Calculations on an ordered CdSe$_{0.6}$Te$_{0.4}$(100) slab (Imm2, no. 44) (6.8 Å slab) with DFT (PBE) yield a surface formation energy of 0.3 J/m².

Calculations on BiSbSeTe$_{2}$ (R3m, no. 160) with PBE+D3 yield a VRH shear modulus G of 24.89 GPa, an isotropic Young's modulus in the Voigt–Reuss–Hill (VRH) scheme of 62.49 GPa, a stiffness matrix element C11 of 85.69 GPa, a stiffness matrix element C12 of 24.54 GPa and a stiffness matrix element C13 of 29.87 GPa.

Calculations on an AlInO$_{3}$(11$\bar{2}$0) slab (R3c, no. 161) (5.2 Å slab) with DFT (PBE) yield a surface formation energy of 1.1 J/m².

With DFT (PBEsol), we obtain for yttrium oxyselenide (Y$_{2}$O$_{2}$Se) (I4/mmm, no. 139) a calculated electronic band gap of 2.1 eV.

Calculations on a carbon atom occupying a nitrogen lattice site (site 2 of 2) in β-silicon nitride (with 12.5% carbon) with WC yield a total spin moment per cell of 0.999 Bohr magnetons and a maximum local spin moment of 0.685 Bohr magnetons.

With DFT (PBE), we obtain for the (010) surface of HfTiSi2 (P21/m) (7.3 Å film) (remark: doubtful: it includes the strain energy of another functional's geometry) a surface formation energy of 1.9 J/m².

Calculations on the (110) surface of B2 TiRu (Pm-3m) (4.4 Å film) with PET-OMAD-S (machine-learned potential) yield a surface formation energy of 2.4 J/m².

Calculations on a neutral single vacancy in carbon (C) (Fmmm, no. 69) (24-atom supercell) with r²SCAN+rVV10 (remark: doubtful) yield a total spin moment per cell of 2.002 Bohr magnetons.

Calculations on a GaCaGeH(11$\bar{2}$0) slab (P3m1, no. 156) (8.3 Å slab) with LAK yield an electron affinity χ of 3.5 eV.

Calculations on a chlorine atom occupying an oxygen lattice site in a sheet of magnesium titanate (MgTiO$_{3}$) (substitution level 1/18) with DFT (PBEsol) yield a total spin moment per cell of 1 Bohr magnetons and a maximum local spin moment of 0.284 Bohr magnetons.

Calculations on SrBaH$_{3}$NSe$_{6}$ (P$\bar{6}$2c, no. 190) with PET-MAD-S 1.6+D3(BJ) (machine-learned potential) yield a formation enthalpy of -0.6 eV/atom.

Calculations on a scandium atom occupying a magnesium lattice site in magnesium peroxide (MgO$_{2}$) (R$\bar{3}$m, no. 166) (substitution level 1/8) with DFT (PBEsol) yield a cell parameter a of 3.184 Å, a unit-cell edge length c of 10.59 Å, an average distance from the dopant site to its 6 nearest neighbors of 2.102 Å and a lattice volume change on a per-atom basis of 2.830 %.

Calculations on a sheet of chromium tribromide (CrBr$_{3}$) with DFT (PBEsol) yield a valence band maximum below the vacuum level of 6.1 eV.

With DFT (PBE), we obtain for a (10$\bar{1}$0)-oriented surface of silver subfluoride (Ag$_{2}$F) (5.1 Å slab) a surface formation energy of 0.6 J/m².

With PET-MAD-S 1.6 (machine-learned potential), we obtain for AlGaS$_{3}$ (Cm, no. 8) (remark: without LO-TO splitting) a highest-frequency Γ mode without LO–TO splitting of 484 1/cm.

Calculations on an AlIn$_{2}$PAs$_{2}$(010) slab (Cm, no. 8) (6.2 Å slab) with PET-MAD-S 1.6+D3(BJ) (machine-learned potential) yield a surface formation energy of 0.9 J/m².

Calculations on a (110) film of Ru$_{2}$NbTi (roughly 9 Å in thickness, outermost Ru sites occupied by Pt) with DFT (PBEsol) (remark: doubtful) yield a D(E) averaged from about 0.2 eV below to about 0.2 eV above E$_{F}$ of 0.843 states/eV per atom.

With HSE06@PBE, we obtain for a (11-20) film of MgCdS2 (about 8 Å thick ({110} on the underlying cubic axes), with Te for the outermost S) a calculated smallest direct gap of 2.095 eV.

With DFT (PBEsol), we obtain for the (100) surface of Na5SrCaP3 (I-4m2) (7.4 Å film) (remark: doubtful: the cell's symmetry or starting geometry may have kept it from a lower structure) a work function Φ of 2.1 eV.

With PBEsol+SOC, we obtain for a sheet of germanium selenide (GeSe) a hole effective mass (harmonic mean over directions) of 0.213 m_0.

Calculations on NbTiO$_{4}$ (I$\bar{4}$m2, no. 119) with DFT (PBE) yield a cell parameter a of 3.924 Å, a unit-cell edge length c of 9.799 Å, a ρ of 4.507 g/cm3, an average distance from each atom to its closest neighbor of 2.006 Å and a closest atom–atom distance of 2.004 Å.

Calculations on Pb substituting for Al in GaAlB4N6 (Cm) (1 in 6) with DFT (PBE) yield a substitution energy of 9.9 eV.

Calculations on a (111)-oriented surface of germanium (Ge) (hydrogen-terminated film, 16.6 Å thick) with hybrid DFT (HSE06) yield a calculated electronic band gap of 0.8 eV.

With DFT (PBEsol), we obtain for an ordered Sn$_{0.5}$Ge$_{0.5}$S(010) slab (Cm, no. 8) (3.9 Å slab) an average distance from each atom to its closest neighbor of 2.488 Å, a height difference between the highest and lowest nuclei in the film of 2.195 Å and a closest atom–atom distance of 2.429 Å.

With DFT (PBE), we obtain for a hafnium atom occupying a titanium lattice site in ordered Zr$_{0.5}$Ti$_{0.5}$N (P$\bar{6}$m2, no. 187) (with 25% hafnium) a D(E) averaged from about 0.4 eV below to about 0.4 eV above E$_{F}$ of 0.300 states/eV per atom.

With SevenNet-l3i5 (machine-learned potential), we obtain for an Al$_{2}$InSc$_{2}$N$_{5}$(100) slab (C2/m, no. 12) (13.2 Å slab) a surface formation energy of 2.1 J/m².

Calculations on MoSeTe (P63mc) with PET-OMat-S+D3(BJ) (machine-learned potential) yield a stiffness matrix element C44 of 16.00 GPa and a Poisson's ratio from the Hill-averaged bulk and shear moduli of 0.245.

With DFT (r2SCAN), we obtain for a neutral C vacancy in Ge3Si2C (P3m1) (24-atom cell) a mean outward NN displacement Δr around the defect of -0.236 Å and a maximum host-atom displacement Δr$_{max}$ of 1.313 Å.

Calculations on a sheet of ordered Sb$_{2}$S$_{1.5}$Se$_{1.5}$ (Pmc2$_{1}$, no. 26) (1 monolayer) with PBE+D3(BJ) (remark: doubtful) yield an electron affinity χ of 4.4 eV.

Calculations on a PbSiGe$_{2}$(11$\bar{2}$0) slab (P3m1, no. 156) (6.3 Å slab) with DFT (PBE) yield a D(E) averaged from about 0.2 eV below to about 0.2 eV above E$_{F}$ of 0.362 states/eV per atom.

Calculations on a CdMgCs$_{2}$Br$_{6}$(10$\bar{1}$0) slab (P$\bar{3}$m1, no. 164) (6.6 Å slab) with DFT (r2SCAN) yield an electron affinity χ of 1.9 eV.

Calculations on a molybdenum atom occupying a titanium lattice site in Ti$_{2}$ZrHfN$_{4}$ (P$\bar{1}$, no. 2) (substitution level 1/8) with DFT (LDA) yield a D(E) averaged from about 0.4 eV below to about 0.4 eV above E$_{F}$ of 0.382 states/eV per atom.